DFT results

With r²SCAN on r²SCAN+rVV10 geometries, we obtain for one Ne atom in bond-switch-generated a-SiO2 of normal density (at one cell's limiting aperture, a ring window of 8 Si and 8 O atoms, centered 2.15 Å from the closest atom of the undeformed glass, nearest contact Ne–O 2.43 Å) (remark: the same calculation in r2SCAN+rVV10 missed its lab check on average over such films; the glass is a bond-switching model) a percolation barrier for permeation through the glass, measured from the free gas of 0.48 eV and an Ea for diffusion (highest transition state on the easiest route through the glass vs. the most stable site) of 0.55 eV. With r²SCAN+rVV10, we obtain for one HCl molecule in hydrogenated amorphous carbon (a-C:H) with 36% H (modelled as C96H54) (at one cell's bottleneck, in a ring of 27 C atoms, centred 1.48 Å from the nearest atom of the undisturbed glass, closest contact H to C 1.45 Å) (remark: not checked against measurements; the glass is a bond-switching model; for the intact gas, which may also react with the glass) a percolation barrier for permeation through the glass, measured from the free gas of 3.49 eV, an Ea for diffusion (highest transition state on the easiest route through the glass vs. the most stable site) of 3.98 eV and a ZPE-corrected minus uncorrected permeation barrier of 0.07 eV. Calculations on one N2 molecule in porous organosilicate glass (SiCOH) with two methyl groups to three Si (modelled as Si27C18O45H54) (at one cell's bottleneck, centred 2.98 Å from the nearest atom of the undisturbed glass, closest contact N to H 2.96 Å) with PBE0-D3(BJ) on r²SCAN+rVV10 geometries (remark: not checked against measurements; the glass is a bond-switching model; what the saddle joins is unconfirmed; a lower path may be missing; the top is approximate, as no saddle converged) yield a percolation barrier for permeation through the glass, measured from the free gas of -0.12 eV and an Ea for diffusion (highest transition state on the easiest route through the glass vs. the most stable site) of 0.08 eV. Calculations on one Ne atom in amorphous phase of Si4O5N2 (passing through a ring of 6 Si, 1 N and 5 O at one periodic cell's bottleneck, centred 2.07 Å from the nearest atom of the undisturbed structure, closest contact 2.35 Å between Ne of the gas and O of the glass) with r²SCAN+rVV10 (remark: not checked against measurements; a learned potential made the glass) yield a percolation barrier for permeation through the glass, measured from the free gas of 0.65 eV, an Ea for diffusion (highest transition state on the easiest route through the glass vs. the most stable site) of 0.81 eV and a ZPE-corrected minus uncorrected permeation barrier of 0.03 eV. Calculations on one H2 molecule in BPSG (Si28B6P4O75 model, Si:B:P = 14:3:2) with r²SCAN on r²SCAN+rVV10 geometries (remark: not checked against measurements; the glass is a bond-switching model; in some cells one of the path's saddles is unconfirmed, so the barrier may be too low) yield a gas permeation barrier, taken as the maximum insertion energy along the easiest path through the glass with respect to the free gas (median of 5 supercells) of 0.33 eV and an overall diffusion barrier along the optimal minimum-energy path (MEP) through the glass, referenced to the lowest-energy site (5-cell median) of 0.36 eV. Calculations on one HCl molecule in amorphous phosphosilicate with a 1:8 phosphorus-to-silicon atom ratio (represented by Si32P4O74) (at one cell's limiting aperture, a ring window of 8 Si and 8 O atoms, centered 1.66 Å from the closest atom of the undeformed glass, nearest contact H–O 1.91 Å) with r²SCAN+rVV10 (remark: not checked against measurements; the glass is a bond-switching model; for the intact gas, which may also react with the glass) yield a percolation barrier for permeation through the glass, measured from the free gas of 1.36 eV, an Ea for diffusion (highest transition state on the easiest route through the glass vs. the most stable site) of 1.79 eV and a ZPE-corrected minus uncorrected permeation barrier of 0.08 eV. Calculations on one Kr atom in a-SiCN:H (21 at.% H, Si46N32C26H28) (at the bottleneck of one simulation cell, in a ring of 9 Si, 4 C and 5 N atoms, centered 1.28 Å from the nearest atom of the unperturbed glass, shortest contact Kr–H 2.17 Å) with r²SCAN+rVV10 (remark: not checked against measurements; the glass is a bond-switching model) yield a percolation barrier for permeation through the glass, measured from the free gas of 3.47 eV, an Ea for diffusion (highest transition state on the easiest route through the glass vs. the most stable site) of 3.13 eV and a ZPE-corrected minus uncorrected permeation barrier of 0.02 eV. With rev-vdW-DF2 on r²SCAN+rVV10 geometries, we obtain for one CO2 molecule in organosilicate glass (SiCOH) with CH3/Si = 1/3 (Si30C10O55H30 model) (one supercell's bottleneck, ring window of 11 Si + 11 O atoms, centered 2.1 Å from the nearest atom of the guest-free host, minimum contact distance d(O–H) = 2.34 Å) (remark: not checked against measurements; the glass is a bond-switching model) a percolation barrier for permeation through the glass, measured from the free gas of 0.41 eV and an Ea for diffusion (highest transition state on the easiest route through the glass vs. the most stable site) of 0.82 eV. Calculations on one NO molecule in a-SiCN:H (39 at.% H, Si36N22C28H54) (at the bottleneck of one simulation cell, in a ring of 12 Si, 5 C and 7 N atoms, centered 1.37 Å from the nearest atom of the unperturbed glass, shortest contact O–H 2.02 Å) with r²SCAN+rVV10 (remark: not checked against measurements; the glass is a bond-switching model; the search can miss sites where the gas takes an electron or reacts; the top is approximate, as no saddle converged) yield a percolation barrier for permeation through the glass, measured from the free gas of 1.01 eV, an Ea for diffusion (highest transition state on the easiest route through the glass vs. the most stable site) of 1.42 eV and a ZPE-corrected minus uncorrected permeation barrier of 0.05 eV. Calculations on one Ar atom in a-SiN:H ([H] = 20 at.%, cell composition Si44N62H26) (at the bottleneck of one cell, in a ring of 9 Si and 9 N atoms, centered 1.69 Å from the nearest atom of the unperturbed glass, shortest contact Ar–H 2.23 Å) with PBE0-D3(BJ) on r²SCAN+rVV10 geometries (remark: not checked against measurements; the glass is a bond-switching model) yield a percolation barrier for permeation through the glass, measured from the free gas of 1.45 eV and an Ea for diffusion (highest transition state on the easiest route through the glass vs. the most stable site) of 1.75 eV. With r²SCAN+rVV10, we obtain for one He atom in organosilicate glass (SiCOH) with CH3/Si = 1 (Si22C22O33H66 model) (remark: not checked against measurements; the glass is a bond-switching model; in some cells the top is approximate, as no saddle converged) a gas permeation barrier, taken as the maximum insertion energy along the easiest path through the glass with respect to the free gas (median of 5 supercells) of 0.18 eV, an E_top − E_gas for permeation, ZPE included (highest point of the easiest path through the glass above the free-gas level, 5-cell median) of 0.22 eV, an overall diffusion barrier along the optimal minimum-energy path (MEP) through the glass, referenced to the lowest-energy site (5-cell median) of 0.21 eV and a ZPVE-corrected diffusion energy barrier (top of the easiest percolation path through the glass, lowest-energy site taken as zero, median over 5 cells) of 0.23 eV. Calculations on one N2 molecule in amorphous hydrogenated silicon carbide (a-SiC:H) containing 42 at.% hydrogen (Si40C44H60 model) (at the bottleneck of one cell, in a ring of 12 Si and 12 C atoms, centered 1.37 Å from the nearest atom of the unperturbed glass, shortest contact N–H 2.19 Å) with PBE0-D3(BJ) on r²SCAN+rVV10 geometries (remark: not checked against measurements; the glass is a bond-switching model) yield a percolation barrier for permeation through the glass, measured from the free gas of 2.04 eV and an Ea for diffusion (highest transition state on the easiest route through the glass vs. the most stable site) of 1.73 eV. With r²SCAN+rVV10, we obtain for one HF molecule in amorphous Si:H at 10 at.% H concentration (cell composition H12Si108) (bottleneck of one simulation box, all-Si ring of size 11, nearest atom of the unperturbed glass 1.46 Å from the center, minimum guest–host separation r(H···H) = 1.22 Å) (remark: not checked against measurements; a learned potential made the glass; for the intact gas, which may also react with the glass; a lower path may be missing) a percolation barrier for permeation through the glass, measured from the free gas of 1.06 eV, an Ea for diffusion (highest transition state on the easiest route through the glass vs. the most stable site) of 1.31 eV and a ZPE-corrected minus uncorrected permeation barrier of 0.04 eV. With r²SCAN+rVV10, we obtain for one He atom in amorphous phase of ZrO2 (at one cell's limiting aperture, a ring window of 3 Zr and 3 O atoms, centered 1.29 Å from the closest atom of the undeformed glass, nearest contact He–O 1.98 Å) (remark: not checked against measurements; a learned potential made the glass; bonds of the glass change) a percolation barrier for permeation through the glass, measured from the free gas of 2.26 eV, an Ea for diffusion (highest transition state on the easiest route through the glass vs. the most stable site) of 2.11 eV and a ZPE-corrected minus uncorrected permeation barrier of 0.09 eV. With rev-vdW-DF2 on r²SCAN+rVV10 geometries, we obtain for one triplet O2 molecule in fluorosilicate glass (SiOF) with 7% F (modelled as Si36F8O68) (at one cell's bottleneck, in a ring of 9 Si and 9 O atoms, centred 1.72 Å from the nearest atom of the undisturbed glass, closest contact O to F 2.45 Å) (remark: not checked against measurements; the glass is a bond-switching model; the search can miss sites where the gas takes an electron or reacts) a percolation barrier for permeation through the glass, measured from the free gas of 0.79 eV and an Ea for diffusion (highest transition state on the easiest route through the glass vs. the most stable site) of 1.03 eV. Calculations on one Cl2 molecule in non-crystalline silicon oxycarbide containing 9 atom % C but no H (simulation cell Si42C10O64) (passing through a ring of 12 Si, 2 C and 10 O at one periodic cell's bottleneck, centred 2.88 Å from the nearest atom of the undisturbed structure, closest contact 2.93 Å between Cl of the gas and O of the glass) with rev-vdW-DF2 on r²SCAN+rVV10 geometries (remark: not checked against measurements; the glass is a bond-switching model; for the intact gas, which may also react with the glass; the top is approximate, as no saddle converged) yield a percolation barrier for permeation through the glass, measured from the free gas of -0.09 eV and an Ea for diffusion (highest transition state on the easiest route through the glass vs. the most stable site) of 0.47 eV. Calculations on one CH4 molecule in amorphous SiBCN with 8 at.% H (Si28B24N54C8H10 model) with r²SCAN on r²SCAN+rVV10 geometries (remark: not checked against measurements; the glass is a bond-switching model; for the intact gas, which may also react with the glass) yield a gas permeation barrier, taken as the maximum insertion energy along the easiest path through the glass with respect to the free gas (median of 5 supercells) of 2.26 eV. With PBE0-D3(BJ) on r²SCAN+rVV10 geometries, we obtain for one Ar atom in amorphous phase of Si2N2O (bottleneck site of one cell, centred 1.82 Å from the nearest atom of the original gas-free glass, encircled by 6 Si, 5 N and 1 O ring atoms, nearest contact argon to nitrogen at 2.39 Å) (remark: not checked against measurements; a learned potential made the glass) a percolation barrier for permeation through the glass, measured from the free gas of 4.48 eV and an Ea for diffusion (highest transition state on the easiest route through the glass vs. the most stable site) of 3.64 eV. With r²SCAN+rVV10, we obtain for one Ne atom in amorphous phase of Nb2O5 (at one cell's limiting aperture, a ring window of 7 Nb and 7 O atoms, centered 1.17 Å from the closest atom of the undeformed glass, nearest contact Ne–O 2.35 Å) (remark: not checked against measurements; a learned potential made the glass; bonds of the glass change; the top is approximate, as no saddle converged) a percolation barrier for permeation through the glass, measured from the free gas of 0.80 eV, an Ea for diffusion (highest transition state on the easiest route through the glass vs. the most stable site) of 0.96 eV and a ZPE-corrected minus uncorrected permeation barrier of 0.03 eV. Calculations on one N2 molecule in amorphous phase of HfSiO4 (in one cell's bottleneck window, ringed by 3 Hf, 4 Si and 7 O, centered 1.52 Å from the nearest glass atom before guest insertion, minimum N–Hf separation 2.27 Å) with r²SCAN on r²SCAN+rVV10 geometries (remark: not checked against measurements; a learned potential made the glass) yield a percolation barrier for permeation through the glass, measured from the free gas of 2.12 eV and an Ea for diffusion (highest transition state on the easiest route through the glass vs. the most stable site) of 2.16 eV. Calculations on one CH4 molecule in amorphous SiOCN with 11 at.% H (Si40O40N18C10H14 model) (at one cell's bottleneck, in a ring of 9 Si, 2 C, 4 N and 3 O atoms, centred 1.66 Å from the nearest atom of the undisturbed glass, closest contact H to H 1.79 Å) with PBE0-D3(BJ) on r²SCAN+rVV10 geometries (remark: not checked against measurements; the glass is a bond-switching model) yield a percolation barrier for permeation through the glass, measured from the free gas of 1.36 eV and an Ea for diffusion (highest transition state on the easiest route through the glass vs. the most stable site) of 1.75 eV. Calculations on one He atom in amorphous HfAl2O5 (at one cell's bottleneck, in a ring of 2 Al, 2 Hf and 4 O atoms, centred 1.59 Å from the nearest atom of the undisturbed glass, closest contact He to O 1.99 Å) with r²SCAN on r²SCAN+rVV10 geometries (remark: not checked against measurements; a learned potential made the glass) yield a percolation barrier for permeation through the glass, measured from the free gas of 1.74 eV and an Ea for diffusion (highest transition state on the easiest route through the glass vs. the most stable site) of 1.41 eV. Calculations on one H2O molecule in amorphous phase of Ta2O5 (at the limiting aperture of a single model cell, centered 1.58 Å from the closest atom of the undeformed glass, with a nearest contact of 1.45 Å from diffusant H to network O) with r²SCAN+rVV10 (remark: not checked against measurements; a learned potential made the glass; bonds of the glass change; for the intact gas, which may also react with the glass; the gas reacts beyond the saddle; one of the path's saddles is unconfirmed, so the barrier may be too low; a lower path may be missing) yield a percolation barrier for permeation through the glass, measured from the free gas of 1.50 eV, an Ea for diffusion (highest transition state on the easiest route through the glass vs. the most stable site) of 2.34 eV and a ZPE-corrected minus uncorrected permeation barrier of 0.13 eV. Calculations on one H2 molecule in amorphous SiOₓ with x = 1.75 (modelled as Si40O70) (at one cell's bottleneck, in a ring of 10 Si and 9 O atoms, centred 2.15 Å from the nearest atom of the undisturbed glass, closest contact H to O 2.30 Å) with r²SCAN on r²SCAN+rVV10 geometries (remark: not checked against measurements; the glass is a bond-switching model) yield a percolation barrier for permeation through the glass, measured from the free gas of 0.47 eV and an Ea for diffusion (highest transition state on the easiest route through the glass vs. the most stable site) of 0.52 eV.